Simulation summary

compound, space group, case, functional, electron affinity (EA) [eV], experiment
ordered AlP₀.₅As₀.₅, "R3m, #160", "(112̄0) slab, 6.0 Å thick", DFT-r2SCAN, 5.07, -
ordered ZnS₀.₅Se₀.₅, "R3m, #160", "(112̄0) slab, 7.9 Å thick", DFT-r2SCAN, 3.60, -
Mg3BrCl5, -, sheet, DFT-HSE06, 1.75, -
alpha-cristobalite-like carbon dioxide, -, "(100) slab, 8.2 Å thick", DFT-PBEsol, 4.33, -
WSeTe, P-3m1, "sheet, 4 layers", HSE06@PBE, 3.20, -
InAlN2, I-42d, "(110) surface, 6.6 Å film", DFT-PBE, 4.22, -
alpha-cristobalite SiO2, P43212, "(100) surface, 5.0 Å film", DFT-PBE, 2.76, SiO2 (phase not stated): electron affinity 0.9 eV
CuScSe₂, "I4̄2d, #122", "(110) slab, 8.0 Å thick", DFT-PBE, 4.92, -